First-principles data

[LAK] MoZr2TiSi8 [Amm2] (remark: doubtful: it includes the strain energy of another functional's geometry): formation energy per atom = -0.35 eV/atom
[PBE+D2] diniobium pentoxide [#59] (remark: doubtful: it includes the strain energy of another functional's geometry): formation energy per atom = -2.66 eV/atom [measured: Nb2O5 (phase not stated): formation enthalpy = -462.96 kcal/mol (298 K)]
[PET-OMAD-S (machine-learned potential)] Y2Sc2InGa2N7 [#44]: formation energy per atom = -1.08 eV/atom
[LDA] HgMg7S6Se2 [#8]: formation energy per atom = -1.22 eV/atom
[PBEsol] mercury lithium telluride HgLiTe [#62]: formation energy per atom = -0.45 eV/atom
[PBE] Cd8S2Se3Te3 [#25]: formation energy per atom = -0.38 eV/atom
[PET-OMat-S (machine-learned potential)] Co-Fe-Ni compound Co2Fe2Ni [#107]: formation energy per atom = 0.01 eV/atom
[LDA] TaPt2Se4Te2 [C2/m]: formation energy per atom = -0.29 eV/atom
[AM05] hafnium titanium vanadium sulfide HfTiV2S8 [#35] (remark: doubtful): formation energy per atom = -1.12 eV/atom
[PBE+U] fresnoite-type Rb2V3O8: formation energy per atom = -2.46 eV/atom
[LDA] Ge3Br2I4 [#164]: formation energy per atom = -0.74 eV/atom
[PBEsol] calcium magnesium bismuth fluoride CaMgBiF [#129]: formation energy per atom = -1.76 eV/atom
[r²SCAN+rVV10] GaB3N2P2 [#187] (remark: doubtful: it includes the strain energy of another functional's geometry): formation energy per atom = 0.06 eV/atom
[PBEsol] titanium niobium nitride TiNbN2 [#123]: formation energy per atom = -1.55 eV/atom
[PBE] L12 PtFe3: formation energy per atom = -0.07 eV/atom
[optB88-vdW] Zr-Cu-Sn compound Zr5CuSn3 [#193] (remark: doubtful: it includes the strain energy of another functional's geometry): formation energy per atom = -0.47 eV/atom